Simulation summary

When BaCuBiSe₃ (P2₁/m) is calculated with r²SCAN+SOC (remark: doubtful), the hole conductivity effective mass (directional harmonic mean) is 1.363 mₑ.
When Cs3KLi2Sb2 (Pm) is calculated with r2SCAN (remark: doubtful), the hole conductivity effective mass (directional harmonic mean) is 3.213 mₑ.
When a sheet of SnSSe (C2/c) (3 layers) is calculated with r²SCAN+D3(BJ), the hole conductivity effective mass (directional harmonic mean) is 0.586 mₑ.
When a sheet of Bi2SSe2 (R3m) (2 layers) is calculated with rVV10, the hole conductivity effective mass (directional harmonic mean) is 0.730 mₑ.